Calculated properties

HSE06@PBE gives ZrSi2N4 [Pm] a calculated band gap of 3.5 eV. HSE06@PBE predicts that Na2TaNbO6 [R3, no. 146] has a calculated band gap of 4.6 eV. GW (G0W0@PBE) gives rutile (TiO2) a calculated band gap of 3.1 eV. In experiments on TiO2 (P42/mnm), the band gap is 3.0 eV (rutile, direct). GW (G0W0@PBE) predicts that wurtzite AlSb has a calculated band gap of 1.7 eV. When AlSb (zincblende, F-43m) is measured, the band gap is 1.62 eV.